With transition-state theory on r2SCAN+rVV10, we obtain for one triplet O2 molecule in SiO2 in the amorphous state (permeation bottleneck of one glass cell, within a ring comprising 9 silicon and 9 oxygen atoms, nearest atom of the undisturbed matrix 2.66 Å from the centre, shortest contact 2.73 Å, O to O) (remark: not checked against measurements; a learned potential made the glass; the search can miss sites where the gas takes an electron or reacts; uncertain by an order of magnitude or more) a cell-specific log10 permeability (mol/(m s Pa), dilute gas, T = 25 °C) of -13.3, a cell-specific log10 permeability (mol/(m s Pa), dilute gas, T = 200 °C) of -13.6, a cell-specific log10 permeability (mol/(m s Pa), dilute gas, T = 400 °C) of -13.7 and a cell-specific log10 permeability (mol/(m s Pa), dilute gas, T = 900 °C) of -13.7. With transition-state theory on r2SCAN+rVV10, we obtain for one HF molecule in amorphous carbon-doped silicon oxide (SiCOH) with a methyl/Si molar ratio of one third (represented by Si30C10O55H30) (closest guest–host pair H···O at 2.26 Å, in one cell's bottleneck centred 2.5 Å from the nearest atom of the glass without the guest) (remark: not checked against measurements; the glass is a bond-switching model; a lower path may be missing; uncertain by an order of magnitude or more; a real film may be far more permeable) a cell-specific log10 permeability (mol/(m s Pa), dilute gas, T = 200 °C) of -10.8 and a cell-specific log10 permeability (mol/(m s Pa), dilute gas, T = 400 °C) of -11.5. Calculations on one H2 molecule in a-SiOCN containing 11 at.% H (Si40O40N18C10H14 cell) (one simulation cell's bottleneck, Si9N6O3 ring, centered 1.67 Å from the closest atom of the pristine glass, closest contact H···H = 1.83 Å) with transition-state theory on r2SCAN+rVV10 (remark: not checked against measurements; the glass is a bond-switching model; uncertain by an order of magnitude or more; a real film may be far more permeable) yield a cell-specific log10 permeability (mol/(m s Pa), dilute gas, T = 25 °C) of -18.8, a cell-specific log10 permeability (mol/(m s Pa), dilute gas, T = 200 °C) of -16.8 and a cell-specific log10 permeability (mol/(m s Pa), dilute gas, T = 400 °C) of -15.8. With transition-state theory on r2SCAN+rVV10, we obtain for one HF molecule in porous carbon-doped oxide (SiCOH) with a methyl-to-silicon ratio of 2:3 (Si27C18O45H54 supercell) (single-cell bottleneck, center-to-nearest-atom distance 2.26 Å in the pristine glass, closest gas–glass approach 2.10 Å between H and H) (remark: not checked against measurements; the glass is a bond-switching model; one of the path's saddles is unconfirmed, so the barrier may be too low; a lower path may be missing; uncertain by an order of magnitude or more; a real film may be far more permeable) a cell-specific log10 permeability (mol/(m s Pa), dilute gas, T = 200 °C) of -10.9 and a cell-specific log10 permeability (mol/(m s Pa), dilute gas, T = 400 °C) of -11.6. With transition-state theory on r2SCAN+rVV10, we obtain for one He atom in glassy Si₂N₂O (one cell's permeation bottleneck, inside a 5 Si/4 N/1 O ring, center 2.1 Å from the nearest original glass atom position, tightest contact 2.23 Å from He to N) (remark: not checked against measurements; a learned potential made the glass; uncertain by an order of magnitude or more; a real film may be far more permeable) a cell-specific log10 permeability (mol/(m s Pa), dilute gas, T = 25 °C) of -29.2, a cell-specific log10 permeability (mol/(m s Pa), dilute gas, T = 200 °C) of -23.4, a cell-specific log10 permeability (mol/(m s Pa), dilute gas, T = 400 °C) of -20.4 and a cell-specific log10 permeability (mol/(m s Pa), dilute gas, T = 900 °C) of -17.4. Calculations on one Xe atom in a-SiCN:H (21 at.% H, Si46N32C26H28) with transition-state theory on r2SCAN+rVV10 (remark: not checked against measurements; the glass is a bond-switching model; uncertain by an order of magnitude or more; a real film may be far more permeable; in some cells counted from a lower form of the glass, or the gas only turns or shifts at the saddle) yield a 5-cell median of log₁₀ permeability at 25 °C in the dilute limit, with permeability in mol·m/(m²·s·Pa) of -90.8, a 5-cell median of log₁₀ permeability at 200 °C in the dilute limit, with permeability in mol·m/(m²·s·Pa) of -62.6 and a 5-cell median of log₁₀ permeability at 400 °C in the dilute limit, with permeability in mol·m/(m²·s·Pa) of -48.3. With transition-state theory on r2SCAN+rVV10, we obtain for one Ar atom in Si4O5N2 in the amorphous state (at the bottleneck of one simulation cell, within a ring of 7 Si, 3 N and 4 O, centered 2.15 Å from the nearest atom of the unperturbed glass, shortest contact Ar···O 2.57 Å) (remark: not checked against measurements; a learned potential made the glass; uncertain by an order of magnitude or more; a real film may be far more permeable) a cell-specific log10 permeability (mol/(m s Pa), dilute gas, T = 25 °C) of -37.4, a cell-specific log10 permeability (mol/(m s Pa), dilute gas, T = 200 °C) of -28.8, a cell-specific log10 permeability (mol/(m s Pa), dilute gas, T = 400 °C) of -24.5 and a cell-specific log10 permeability (mol/(m s Pa), dilute gas, T = 900 °C) of -20.1. Calculations on one HCl molecule in Si40C44H60 model of a-SiC:H at 42 at% H with transition-state theory on PBE0-D3(BJ) on r2SCAN+rVV10 geometries (remark: not checked against measurements; the glass is a bond-switching model; for the intact gas, which may also react with the glass; uncertain by an order of magnitude or more; a real film may be far more permeable; in some cells a lower path may be missing, or the gas reacts beyond the saddle) yield a 5-cell median of log₁₀ permeability at 25 °C in the dilute limit, with permeability in mol·m/(m²·s·Pa) of -50.2, a 5-cell median of log₁₀ permeability at 200 °C in the dilute limit, with permeability in mol·m/(m²·s·Pa) of -37.5 and a 5-cell median of log₁₀ permeability at 400 °C in the dilute limit, with permeability in mol·m/(m²·s·Pa) of -31.0. Calculations on one Ar atom in amorphous Si42C10O64 cell representing H-free SiOC with 9 at.% C with transition-state theory on r2SCAN on r2SCAN+rVV10 geometries (remark: not checked against measurements; the glass is a bond-switching model; may hold only below about 10^5 Pa; uncertain by an order of magnitude or more; a real film may be far more permeable; in some cells the top is approximate, as no saddle converged) yield a 5-cell median of log₁₀ permeability at 25 °C in the dilute limit, with permeability in mol·m/(m²·s·Pa) of -33.4. With transition-state theory on r2SCAN+rVV10, we obtain for one Ar atom in AlN in the amorphous state (passing through the bottleneck of one cell (ring of 6 Al and 6 N), centred 1.91 Å from the nearest atom of the undeformed glass, tightest contact Ar to Al at 2.25 Å) (remark: not checked against measurements; a learned potential made the glass; bonds of the glass change; a lower path may be missing; uncertain by an order of magnitude or more; a real film may be far more permeable) a cell-specific log10 permeability (mol/(m s Pa), dilute gas, T = 25 °C) of -135.5, a cell-specific log10 permeability (mol/(m s Pa), dilute gas, T = 200 °C) of -90.8 and a cell-specific log10 permeability (mol/(m s Pa), dilute gas, T = 400 °C) of -68.1. With transition-state theory on r2SCAN+rVV10, we obtain for one Ar atom in phosphosilicate glass (PSG) with P:Si = 1:8 (Si32P4O74 model) (remark: not checked against measurements; the glass is a bond-switching model; uncertain by an order of magnitude or more; a real film may be far more permeable) a 5-cell median of log₁₀ permeability at 25 °C in the dilute limit, with permeability in mol·m/(m²·s·Pa) of -31.9, a 5-cell median of log₁₀ permeability at 200 °C in the dilute limit, with permeability in mol·m/(m²·s·Pa) of -25.3, a 5-cell median of log₁₀ permeability at 400 °C in the dilute limit, with permeability in mol·m/(m²·s·Pa) of -22.0 and a 5-cell median of log₁₀ permeability at 900 °C in the dilute limit, with permeability in mol·m/(m²·s·Pa) of -18.5. With transition-state theory on r2SCAN+rVV10, we obtain for one Cl2 molecule in hybrid organosilica glass (SiCOH) with CH2 substituted for one in four bridging oxygens (simulation cell Si32C16O48H32) (at the limiting constriction of one cell, ringed by 8 Si, 1 C and 7 O atoms, centre 1.45 Å from the nearest atom of the unperturbed matrix, nearest contact Cl–H at 2.40 Å) (remark: not checked against measurements; the glass is a bond-switching model; for the intact gas, which may also react with the glass; uncertain by an order of magnitude or more; a real film may be far more permeable) a cell-specific log10 permeability (mol/(m s Pa), dilute gas, T = 200 °C) of -24.4 and a cell-specific log10 permeability (mol/(m s Pa), dilute gas, T = 400 °C) of -21.8. Calculations on one H2O molecule in organosilicate glass (SiCOH) with one methyl group to each Si (modelled as Si22C22O33H66) with transition-state theory on r2SCAN on r2SCAN+rVV10 geometries (remark: not checked against measurements; the glass is a bond-switching model; may hold only below about 10^4 Pa; uncertain by an order of magnitude or more; a real film may be far more permeable; in some cells a lower path may be missing) yield a 5-cell median of log₁₀ permeability at 25 °C in the dilute limit, with permeability in mol·m/(m²·s·Pa) of -16.1. With transition-state theory on r2SCAN+rVV10, we obtain for one Xe atom in a-C:H with a hydrogen content of 36 at.% (simulation cell C96H54) (at the bottleneck of one cell, ring of 15 C atoms, centered 0.39 Å from the nearest atom of the unperturbed glass, shortest Xe–C distance 2.04 Å) (remark: not checked against measurements; the glass is a bond-switching model; the gas is partly an ion, which semilocal DFT favours; uncertain by an order of magnitude or more; a real film may be far more permeable) a cell-specific log10 permeability (mol/(m s Pa), dilute gas, T = 25 °C) of -169.8, a cell-specific log10 permeability (mol/(m s Pa), dilute gas, T = 200 °C) of -112.5 and a cell-specific log10 permeability (mol/(m s Pa), dilute gas, T = 400 °C) of -83.5. Calculations on one Ar atom in Al3O3N in the amorphous state (at the bottleneck of one simulation cell, within a ring of 6 Al, 1 N and 5 O, centered 1.33 Å from the nearest atom of the unperturbed glass, shortest contact Ar···O 2.58 Å) with transition-state theory on r2SCAN+rVV10 (remark: not checked against measurements; a learned potential made the glass; bonds of the glass change; a lower path may be missing; uncertain by an order of magnitude or more; a real film may be far more permeable) yield a cell-specific log10 permeability (mol/(m s Pa), dilute gas, T = 25 °C) of -114.4, a cell-specific log10 permeability (mol/(m s Pa), dilute gas, T = 200 °C) of -77.2 and a cell-specific log10 permeability (mol/(m s Pa), dilute gas, T = 400 °C) of -58.4. With transition-state theory on r2SCAN+rVV10, we obtain for one Ne atom in a-SiCN:H (39 at.% H, Si36N22C28H54) (at the limiting constriction of one cell, ringed by 13 Si, 10 C and 3 N atoms, centre 2 Å from the nearest atom of the unperturbed matrix, nearest contact Ne–H at 2.12 Å) (remark: not checked against measurements; the glass is a bond-switching model; uncertain by an order of magnitude or more; a real film may be far more permeable) a cell-specific log10 permeability (mol/(m s Pa), dilute gas, T = 25 °C) of -16.4, a cell-specific log10 permeability (mol/(m s Pa), dilute gas, T = 200 °C) of -15.3 and a cell-specific log10 permeability (mol/(m s Pa), dilute gas, T = 400 °C) of -14.8. With transition-state theory on r2SCAN+rVV10, we obtain for one Kr atom in amorphous Si36O75H6 cell representing SiO2 with one OH per six silicon atoms (remark: not checked against measurements; the glass is a bond-switching model; uncertain by an order of magnitude or more; a real film may be far more permeable) a 5-cell median of log₁₀ permeability at 200 °C in the dilute limit, with permeability in mol·m/(m²·s·Pa) of -28.8 and a 5-cell median of log₁₀ permeability at 400 °C in the dilute limit, with permeability in mol·m/(m²·s·Pa) of -24.5. With transition-state theory on r2SCAN+rVV10, we obtain for one triplet O2 molecule in HfSiO4 in the amorphous state (remark: not checked against measurements; a learned potential made the glass; the search can miss sites where the gas takes an electron or reacts; uncertain by an order of magnitude or more; a real film may be far more permeable; in some cells the energy may include a settling of the glass) a 5-cell median of log₁₀ permeability at 25 °C in the dilute limit, with permeability in mol·m/(m²·s·Pa) of -38.3, a 5-cell median of log₁₀ permeability at 200 °C in the dilute limit, with permeability in mol·m/(m²·s·Pa) of -29.9, a 5-cell median of log₁₀ permeability at 400 °C in the dilute limit, with permeability in mol·m/(m²·s·Pa) of -25.5 and a 5-cell median of log₁₀ permeability at 900 °C in the dilute limit, with permeability in mol·m/(m²·s·Pa) of -21.0. Calculations on one H2O molecule in amorphous SiBCN with 8% H (modelled as Si28B24N54C8H10) (at one cell's bottleneck, centred 1.7 Å from the nearest atom of the undisturbed glass, closest contact O to B 1.63 Å) with transition-state theory on r2SCAN+rVV10 (remark: not checked against measurements; the glass is a bond-switching model; may hold only below about 10^-3 Pa; for the intact gas, which may also react with the glass; the gas only turns or shifts at the saddle; uncertain by an order of magnitude or more; a real film may be far more permeable) yield a cell-specific log10 permeability (mol/(m s Pa), dilute gas, T = 25 °C) of -20.5. Calculations on one Ne atom in HfO2 in the amorphous state with transition-state theory on r2SCAN+rVV10 (remark: not checked against measurements; a learned potential made the glass; uncertain by an order of magnitude or more; a real film may be far more permeable; in some cells the gas only turns or shifts at the saddle, or a lower path may be missing) yield a 5-cell median of log₁₀ permeability at 25 °C in the dilute limit, with permeability in mol·m/(m²·s·Pa) of -63.4, a 5-cell median of log₁₀ permeability at 200 °C in the dilute limit, with permeability in mol·m/(m²·s·Pa) of -45.2 and a 5-cell median of log₁₀ permeability at 400 °C in the dilute limit, with permeability in mol·m/(m²·s·Pa) of -36.0. Calculations on one Cl2 molecule in FSG (SiOF) with 7 at.% F (modeled as Si36F8O68) (single-cell bottleneck in a ring containing 11 silicon and 11 oxygen atoms, center-to-nearest-atom distance 2.14 Å in the pristine glass, closest approach 2.73 Å between Cl and O) with transition-state theory on r2SCAN+rVV10 (remark: not checked against measurements; the glass is a bond-switching model; uncertain by an order of magnitude or more; a real film may be far more permeable) yield a cell-specific log10 permeability (mol/(m s Pa), dilute gas, T = 200 °C) of -31.3, a cell-specific log10 permeability (mol/(m s Pa), dilute gas, T = 400 °C) of -26.8 and a cell-specific log10 permeability (mol/(m s Pa), dilute gas, T = 900 °C) of -22.1. With transition-state theory on r2SCAN on r2SCAN+rVV10 geometries, we obtain for one Ar atom in ZrO2 in the amorphous state (remark: not checked against measurements; a learned potential made the glass; uncertain by an order of magnitude or more; a real film may be far more permeable; in some cells a lower path may be missing, or what the saddle joins is unconfirmed, or the barrier is only a lower bound for its path) a 5-cell median of log₁₀ permeability at 25 °C in the dilute limit, with permeability in mol·m/(m²·s·Pa) of -109.6, a 5-cell median of log₁₀ permeability at 200 °C in the dilute limit, with permeability in mol·m/(m²·s·Pa) of -74.5 and a 5-cell median of log₁₀ permeability at 400 °C in the dilute limit, with permeability in mol·m/(m²·s·Pa) of -56.6. With transition-state theory on r2SCAN+rVV10, we obtain for one H2 molecule in TiO2 in the amorphous state (single-cell bottleneck in a ring containing 4 titanium and 4 oxygen atoms, center-to-nearest-atom distance 1.83 Å in the pristine glass, closest approach 1.91 Å between H and O) (remark: not checked against measurements; a learned potential made the glass; for the intact gas, which may also react with the glass; uncertain by an order of magnitude or more; a real film may be far more permeable) a cell-specific log10 permeability (mol/(m s Pa), dilute gas, T = 25 °C) of -40.3, a cell-specific log10 permeability (mol/(m s Pa), dilute gas, T = 200 °C) of -30.4 and a cell-specific log10 permeability (mol/(m s Pa), dilute gas, T = 400 °C) of -25.5. Calculations on one NO molecule in amorphous silicon nitride with 20 at.% incorporated H (SiN:H, simulated as Si44N62H26) (permeation bottleneck of one glass cell, within a ring comprising 8 silicon and 8 nitrogen atoms, nearest atom of the undisturbed matrix 1.18 Å from the centre, shortest contact 1.94 Å, N to N) with transition-state theory on r2SCAN+rVV10 (remark: not checked against measurements; the glass is a bond-switching model; the search can miss sites where the gas takes an electron or reacts; for the intact gas, which may also react with the glass; the gas is partly an ion, which semilocal DFT favours; uncertain by an order of magnitude or more; a real film may be far more permeable) yield a cell-specific log10 permeability (mol/(m s Pa), dilute gas, T = 25 °C) of -38.8, a cell-specific log10 permeability (mol/(m s Pa), dilute gas, T = 200 °C) of -30.5 and a cell-specific log10 permeability (mol/(m s Pa), dilute gas, T = 400 °C) of -26.2.